CuAgIn4 [P4/mmm], on the lattice of AuAgIn4 by hybrid DFT (HSE06) -> lowest zone-center optical phonon frequency (negative if imaginary) 56.13 1/cm
uzonite (As4S5) by PET-MAD-S 1.6+D3(BJ) (machine-learned potential) -> lowest zone-center optical phonon frequency (negative if imaginary) 34.42 1/cm
TaMoN2 [No. 31] by PET-MAD-S 1.6 (machine-learned potential) -> lowest zone-center optical phonon frequency (negative if imaginary) 95.42 1/cm
RhIn2 [No. 36], +1.5% uniaxial deformation along [001] by DFT (r2SCAN) -> lowest zone-center optical phonon frequency (negative if imaginary) 32.58 1/cm